DFT results

formula	symmetry	case	functional	remark	result
Al2Pt5Y	I4/mmm	-	MACE-MPA-0 (machine-learned potential)	-	elastic modulus C44 80.41 GPa; Poisson's ratio (Voigt–Reuss–Hill average) 0.333; polycrystalline P-wave velocity 4.354 km s⁻¹; transverse wave speed cT in a polycrystalline solid 2.179 km s⁻¹; Debye temperature from elastic constants 288.7 K
CrTi2Zr2N5(110)	I4mm	film 6.6 angstroms in thickness	DFT-PBEsol	not the ground state	work function φ 2.8 eV
stannite-type ZnCu2GeS4	-	Mo replacing Zn, 1 out of 5	DFT-r2SCAN	-	lattice parameter a 5.315 Å; unit-cell edge length c 10.58 Å; average distance from the dopant site to its 4 nearest neighbors 2.316 Å; relative variation of the volume per atom 0.929 %
LaScP	I4/mmm	-	DFT-r2SCAN	-	lattice parameter a 4.239 Å; unit-cell edge length c 15.82 Å; density 5.021 g/cm^3; avg. NN distance rNN 2.918 Å; smallest interatomic separation 2.803 Å